First-principles data

Calculations on a 6-layer stack of MoS2 in AbA CaC AbA CaC AbA BcB stacking (sites lettered from the bottom, anions in capitals) with optB86b-vdW (remark: not checked against measurements; this method probably binds layers somewhat too strongly) yield an interlayer binding energy (per interface) of 25.23 meV/Å².
Calculations on a stack of two antiparallel HfS2 monolayers slipping from the AbC AcB to the AbC BaC stacking sequence (at -4% biaxial strain, sites lettered from the bottom, anions in capitals) with optB86b-vdW (remark: not checked against measurements; this method probably binds layers somewhat too strongly) yield an interlayer binding energy of 22.66 meV/Å², a sliding barrier of 10.78 meV per unit cell and a sliding barrier per area of 1.035 meV/Å².
With DFT-LDA, we obtain for a bilayer of BiTeI (I-Bi-Te from the bottom) on BiTeI (Te-Bi-I from the bottom) sliding from AbC AcB to AbC BaC stacking (sites lettered from the bottom, anions in capitals) (remark: not checked against measurements; the LDA lacks long-range dispersion) an interlayer binding energy of 9.53 meV/Å².
With rev-vdW-DF2, we obtain for a 3-layer stack of WSi2N4 in AbBcBbA BcCaCcB CbBaBbC stacking (sites lettered from the bottom, anions in capitals) (remark: not checked against measurements; this method probably binds layers somewhat too strongly) an interlayer binding energy (per interface) of 24.84 meV/Å².
Calculations on an antiparallel bilayer of GaSe-type AlS on GaS sliding from AbbA BaaB to AbbA CbbC stacking (sites lettered from the bottom, anions in capitals, strained to a common lattice) with DFT-LDA (remark: not checked against measurements; the LDA lacks long-range dispersion) yield an interlayer binding energy (in AbbA BaaB stacking) of 8.27 meV/Å².
Calculations on a bilayer of GaSe-type Ga2SSe (S-Ga-Ga-Se from the bottom) on ZrS2 sliding from AbC AbbA to AbC BccB stacking (sites lettered from the bottom, anions in capitals, strained to a common lattice) with DFT-LDA (remark: not checked against measurements; the LDA lacks long-range dispersion) yield an interlayer binding energy (in AbC AbbA stacking) of 11.26 meV/Å².
With rev-vdW-DF2, we obtain for an antiparallel MgCl2-on-PtSe2 bilayer along the AbC AcB → AbC BaC sliding path (sites lettered from the bottom, anions in capitals, strained to a common lattice) (remark: not checked against measurements; sensitive to the choice of valence shells) an interlayer binding energy (in AbC BaC stacking) of 13.60 meV/Å², a sliding barrier (out of AbC BaC stacking) of 12.25 meV per unit cell, a sliding barrier per area (out of AbC BaC stacking) of 1.042 meV/Å², a sliding barrier (out of AbC AcB stacking) of 10.61 meV per unit cell and a peak interlayer shear stress (out of AbC BaC stacking) of 238 MPa.
With r²SCAN+rVV10, we obtain for a parallel bilayer of Bi2Te3 sliding from AbCaB CaBcA to AbCaB AbCaB stacking (sites lettered from the bottom, anions in capitals) (remark: not checked against measurements) an interlayer binding energy (in AbCaB CaBcA stacking) of 18.91 meV/Å², a sliding barrier (out of AbCaB CaBcA stacking) of 41.30 meV per unit cell, a sliding barrier per area (out of AbCaB CaBcA stacking) of 2.497 meV/Å², a sliding barrier (out of AbCaB AbCaB stacking) of 16.90 meV per unit cell and a peak interlayer shear stress (out of AbCaB CaBcA stacking) of 475 MPa.